Formula	Space group	Theory	Voigt–Reuss–Hill shear modulus [GPa]	Hill-averaged Young's modulus [GPa]	Highest Γ-point phonon frequency of the simulation cell [cm-1]	E_mix (ref. LiS and LiSe, both P63/mmc) [meV atom⁻¹]	Hill-averaged Poisson ratio	Longitudinal sound velocity vl (polycrystalline) [km s⁻¹]
ordered LiSe0.75S0.25	P3m1	PET-OMat-S (machine-learned potential)	13.91	36.55	330.1	8.400	0.314	3.945